Computed values

Mo₈Si₁₅ (space group I4/mmm) | DFT (r2SCAN) | volume: 13.4 Å³ per atom
CaTe₂ (space group Pa-3) | hybrid DFT (HSE06) | volume: 36.2 Å³ per atom
Tl₂Sr₂Pb₂Mg₃Ge₄Se₁₆ (space group I-42d) | hybrid DFT (HSE06) | volume: 28.2 Å³ per atom
LuMoC2 (space group P63/mmc) | DFT (PBEsol) | volume: 11.6 Å³ per atom